First-principles data

RaPtO₃ in P6₃mc by DFT (r2SCAN) → magnetization M 0.00 μB per atom
Mg₂SiN₃ in Cmc2₁ by DFT (r2SCAN) → crystallographic density D_x 2.88 g/cm^3, E_hull (compound itself excluded from the hull) 208 meV per atom, cohesion energy 4.70 eV atom⁻¹, density of states at the Fermi energy 0.19 per eV per atom